Simulation summary

formula & symmetry & functional & result \\
\hline
NaCu3F7 & C2/c & r²SCAN & distance to the next valence band of its spin 0.11 eV \\
Y$_2$TaIr$_4$Ge$_3$ & P-4m2 & r²SCAN & electrons per atom (filled shells, Ge 4s) 1.3; band centre from the Fermi level (filled shells, Ge 4s) -9.88 eV; electrons per atom (filled shells, Ge 4p) 2.9; band centre from the Fermi level (filled shells, Ge 4p) -4.22 eV \\